First-principles data

At the DFT-LDA level, Pb$_{Al}$ (site 4 of 4) in Al$_3$P$_2$As (P-4m2, no. 115) (1 out of 24) (remark: doubtful: it includes the strain energy of another functional's geometry) shows a substitution energy E$_{sub}$ of 2.2 eV.
According to TASK, MgCd$_3$SSe$_3$(010) surface (Cm, no. 8) (film 8.5 angstroms in thickness) has an E$_{vac}$ − E$_{CBM}$ of 3.0 eV.
According to OFR2, ordered Sr0.5Ca0.5Y2O4 (F-43m, No. 216) has a formation enthalpy of -3.4 eV atom⁻¹.
According to r²SCAN+SOC, neutral V$_{Mg}$ (12-fold site) in SrMg$_6$Au$_4$ (P-6m2, no. 187) (relative to the pure elements, supercell of 33 atoms) (remark: doubtful: it includes the strain energy of another functional's geometry) has a defect formation energy of 1.3 eV.
According to r2SCAN meta-GGA, Fe$_{B}$ in chalcopyrite CuBSe$_2$ (1 out of 10) has a total spin moment per cell of 5 μB and a largest local spin magnetic moment μ$_{spin}$ of 3.501 μB.
According to PET-OMAD-S (machine-learned potential), Rh$_2$Zn (I4/mmm, no. 139) has a lowest zone-center optical phonon frequency (negative if imaginary) of 149.2 cm⁻¹.
According to HSE06+D3(BJ), a 2D sheet of Ta$_2$W$_2$S$_7$Se (Cm, no. 8) (2-layer) (remark: doubtful) has an ionization energy of 6.0 eV.
At the HISS level, the (110) surface of ZrTa3Ga2 (Fmm2) (6.7 Å film) shows a workfunction of 4.0 eV.
According to DFT-LDA, the point defect Ba_K in RuScK2O6 (#225) (1 in 8) (remark: doubtful) has a substitution energy E$_{sub}$ of -4.1 eV.
According to rVV10, a 2D sheet of CoCl$_3$ (P-31m, no. 162) (4-layer) has an ionization energy of 6.7 eV.
According to r2SCAN meta-GGA, Ag$_2$Al$_3$(0001) surface (R-3m, no. 166) (film 10.8 angstroms in thickness) has a workfunction of 4.4 eV.
According to r2SCAN meta-GGA, YAu$_3$ (Pmmn, no. 59) has a bulk modulus B$_0$ of 111 GPa.
According to TM, Hf$_2$N(10-10) surface (P-3m1, no. 164) (film 11.1 angstroms in thickness) (remark: doubtful: it includes the strain energy of another functional's geometry) has a surface energy σ of 3.0 J m⁻².
According to HSE06 hybrid DFT, In5Ga3P6Sb2 (Fmm2) has a calculated max. energy gap near E$_F$ of 1.109 eV and a calculated ε(lowest unoccupied) − ε(highest occupied) of 1.109 eV.
According to MACE-MPA-0 (machine-learned potential), Pb$_{Bi}$ in Ti$_2$Bi (I4/mmm, no. 139) (1 out of 10) has a substitution energy E$_{sub}$ of 0.3 eV.
At the DFT-LDA level, a neutral N interstitial in NaTi2O4 (Fd-3m) (28-atom cell, from the pure elements) (remark: doubtful: it includes the strain energy of another functional's geometry) shows a defect formation energy of 1.6 eV.
At the r2SCAN meta-GGA level, Ni$_3$Sb(100) surface (I4/mmm, no. 139) (film 5.5 angstroms in thickness) shows a workfunction of 4.6 eV.
At the PET-OMat-S (machine-learned potential) level, NbV3Au2 (Amm2) shows a bulk modulus B$_0$ of 170 GPa.
According to r2SCAN meta-GGA, SnGeSi$_2$O$_8$ (P1, no. 1) has an average electron effective mass of 0.67 mₑ.
According to PET-MAD-S 1.6 (machine-learned potential), Si$_{Ga}$ in Hf$_3$Co$_3$Ga (Cmcm, no. 63) (1 out of 6) has a substitution energy E$_{sub}$ of -0.7 eV.
At the DFT-LDA level, the (010) surface of K2PbSSe (P21/m) (10.8 Å film) shows an ionization energy of 4.3 eV.
At the PET-OMat-S (machine-learned potential) level, Ir$_{Zr}$ in ZrS (P4/nmm, no. 129) (1 out of 16) shows a substitution energy E$_{sub}$ of 1.6 eV.
According to SevenNet-l3i5+D3(BJ) (machine-learned potential), a 2D sheet of In$_3$Ga$_3$SSe$_5$ (Cm, no. 8) (2-layer) has a cleaving energy of 0.3 J m⁻².
According to PET-OMat-S (machine-learned potential), ordered MgS$_{0.2}$Se$_{0.8}$ (Immm, no. 71) (remark: without LO-TO splitting) has a highest optical phonon frequency at Γ of 306 cm⁻¹.